[HSE06] c-BN, point defect Mn_B, charge -1, spin 5/2, about Td symmetry, nucleus: B with 4 N at 1.56 to 1.57 Å, 3.61 Å from the atom with the most spin, mean of 6 alike (remark: in a test radical the isotropic part was over 25% off the all-electron value): isotropic ¹¹B hyperfine coupling a = -0.05 MHz, axial ¹¹B hyperfine coupling b (A∥ = a + 2b) = 0.54 MHz